{"compound": "Ag solute atom at the [001] symmetric tilt Σ5 (210) grain boundary in face-centred cubic Ir", "system": "substituting on the most open Ir site, one solute atom per 0.83 nm²", "method": "DFT-r2SCAN", "remark": "this method missed its lab check", "segregation energy relative to a substitutional site in bulk Ir (negative = favorable segregation) [eV]": -1.04}